Simulation summary

formula  space group  functional  result
monoclinic Ta4NbMo  C2/m  r2SCAN  modulus of rigidity (G) 56.9 GPa; Young's modulus 156 GPa; ν 0.37; ρ 14.4 g/cc; bulk modulus 207 GPa; universal anisotropy index A^U 0.28
orthorhombic K2UW2O10  Pnma  HSE06  theoretical electronic band gap 4.02 eV